First-principles data

Formula, Space group, System, Functional, Work function [eV]
cubic Mo3Nb(110), "Fm-3m, cubic", 4.5 Å thick, GGA-PBEsol, 4.41